First-principles data

Re2MoO9 in I4/mmm, I4/mmm order with 56% unlike pairs / revPBE+U (remark: doubtful: it includes the strain energy of another functional's geometry) / ΔE vs. P4/mmm order -2.136 meV atom⁻¹
orthorhombic Sr2AuC in Cmcm, no. 63 / DFT-LDA / mean atomic volume 23.3 Å3/atom
CrSbS3, freestanding sheet / DFT-LDA / density of states N(E) averaged over approximately EF ± 0.2 eV 0.488 states/eV per atom / spin polarization near the Fermi level 66.18 % / largest on-site spin moment 2.413 μ_B
hexagonal AlSn in P-6m2, no. 187, uniaxial [0001] strain of -4.5%, laterally clamped / DFT-LDA (remark: without LO-TO splitting) / ω_max(Γ) 254 cm-1
PbGe5 in I-4m2 / PET-MAD-S 1.6 (machine-learned potential) / bulk modulus B 54 GPa
monoclinic ordered Cd0.5Zn0.5S0.2Te0.8 in Cm, no. 8 / MACE-MPA-0 (machine-learned potential) / modulus of rigidity (Hill average) 15.58 GPa / Young's modulus (Voigt–Reuss–Hill average) 41.48 GPa / Hill-averaged Poisson ratio 0.331 / longitudinal sound speed in the polycrystalline material 3.426 km/s / transverse elastic wave velocity in the polycrystal 1.721 km/s / elastic Debye temperature θD 182.6 K
monoclinic CoPd3Si4 in Pm, no. 6, (001) in-plane biaxial strain of -1.2% / DFT (PBE) (remark: doubtful: it includes the strain energy of another functional's geometry) / E_strained − E_unstrained 8.630 meV atom⁻¹
monoclinic TiMo7 in C2/m, no. 12, -3% axial strain in the [001] direction / DFT (PBEsol) / calculated E_gap 0.00 eV